| crystal | case | theory | remark | computed centroid of the lowest majority-spin Mn-d-derived gap state relative to E_VBM [eV] | computed bottom of the lowest majority-spin Mn d level in the gap (above the valence band edge) [eV] | computed top of the lowest in-gap Mn d level in the majority-spin channel, above the VBM [eV] | filling of the lowest in-gap Mn d level (majority spin) [%] | share on Mn of the lowest majority-spin Mn d level in the gap [%] |
|---|---|---|---|---|---|---|---|---|
| heavily doped Si (Fd-3m) with Mn substituting for 1.56% of the host atoms (7.7×10²⁰ cm⁻³) | periodic doping, neutral charge state, lattice vectors held at pristine r2SCAN values, -43m symmetry at the dopant, SOC off | LAK on r²SCAN geometries | not checked against measurements; the valence band edge is ill-defined | 0.41 | 0.16 | 0.78 | 53 | 32 |